## gaseous InMe2(hfac)⁺, doublet, cation of: (hexafluoroacetylacetonato)dimethylindium
ωB97X-D3(BJ) results
highest methyl ligand spin population (Hirshfeld): 0.74
Hirshfeld spin population on the hexafluoroacetylacetonato ligand: 0.04

## gaseous GaMe2Ph⁺, doublet, cation of: dimethyl(phenyl)gallium
ωB97X-D3(BJ) results
highest methyl ligand spin population (Hirshfeld): 0.07
Hirshfeld spin population on the phenyl ligand: 0.85

## gaseous AlMe2(OtBu)⁺, doublet, cation of: (tert-butoxo)dimethylaluminium
ωB97X-D3(BJ) results
highest methyl ligand spin population (Hirshfeld): 0.68
Hirshfeld spin density on the OtBu ligand: 0.07

## gaseous GaMe3(NMe3)⁺, doublet, cation of: trimethyl(trimethylamine)gallium
ωB97X-D3(BJ) results
highest methyl ligand spin population (Hirshfeld): 0.77
Hirshfeld spin population on the trimethylamine ligand: 0.01

## gaseous AlMe2(OMe)⁺, doublet, cation of: methoxodimethylaluminium
ωB97X-D3(BJ) results
highest methyl ligand spin population (Hirshfeld): 0.68
OCH3 group spin population (Hirshfeld): 0.05

## gaseous AlMe3(PMe3)⁺, doublet, cation of: trimethyl(trimethylphosphine)aluminium
ωB97X-D3(BJ) results
highest methyl ligand spin population (Hirshfeld): 0.78
Hirshfeld spin on the P(CH3)3 fragment: 0.02

## gaseous SiMe2F2⁺, doublet, cation of: difluorodimethylsilane
ωB97X-D3(BJ) results
highest methyl ligand spin population (Hirshfeld): 0.64
Hirshfeld spin population ρ_spin of each F: 0.03

## gaseous SnMe3(OSiH3)⁺, doublet, cation of: trimethyl(siloxo)tin
ωB97X-D3(BJ) results
highest methyl ligand spin population (Hirshfeld): 0.71
Hirshfeld spin population on the siloxo ligand: 0.07